Computed values

RbPb2IO6 (P21/c) by r2SCAN -> mean net atomic charge of Rb from Bader analysis 0.86 e, mean net atomic charge of Pb from Bader analysis 1.42 e, mean net atomic charge of I from Bader analysis 3.58 e, mean net atomic charge of O from Bader analysis -1.21 e
Sr2InPuO6 (P21/c) by r2SCAN -> E_above_hull 1 meV atom⁻¹, cohesion energy 5.49 eV/atom, mass per unit volume 7.19 g/cm^3, formation energy with SOC -2.903 eV/atom
Sr3CuSb2O9 (C2/m) by r2SCAN -> splitting between the top valence band and the next same-spin band 0.52 eV
Ba2Sr3Al5Sn (P-6m2) by r2SCAN -> density of states at the Fermi level with spin-orbit coupling 0.24 per eV per atom